Computed values

Task: estimate the SevenNet-0 (machine-learned potential) result for Gd2InPd6 (P-3m1).
Answer: bulk modulus B_0 96 GPa

Q: What does r2SCAN+rVV10 give for H8N2S2Si4 (C2/c)?
A: The bulk modulus B_0 is 10 GPa.

Q: What does r2SCAN give for O2Rb5RhTe (P4/mmm) (lattice fixed to that of Rb5RhSeO2)?
A: The bulk modulus B_0 is 27 GPa.

Task: estimate the PBEsol result for MoTaW6 (Cmmm).
Answer: bulk modulus B_0 305 GPa

Q: What does PET-OMAD-S (machine-learned potential) give for PdPtZr10 (C2/m)?
A: The bulk modulus B_0 is 92 GPa.

Q: What does PET-MAD-S 1.6 (machine-learned potential) give for AlInS2Te2Zn (C2)?
A: The bulk modulus B_0 is 38 GPa.

Task: estimate the r2SCAN result for AuCu9Sn2 (P4/mmm).
Answer: bulk modulus B_0 136 GPa

Task: estimate the PBEsol result for KPb2RbSb2 (P3m1).
Answer: bulk modulus B_0 20 GPa

Q: What does PBEsol give for PbSe4Zn2 (I-42m) (lattice fixed to that of Zn2SnSe4) (remark: doubtful: differences from other cells or methods may come from unequal k-meshes, smearings or other settings)?
A: The bulk modulus B_0 is 33 GPa.

Q: What does r2SCAN give for D022 Al3Ta?
A: The bulk modulus B_0 is 144 GPa.

Task: estimate the PBEsol result for BFMg2O3 (R-3c).
Answer: bulk modulus B_0 77 GPa

Q: What does r2SCAN give for Hf2PtSi2 (C2/m)?
A: The bulk modulus B_0 is 180 GPa.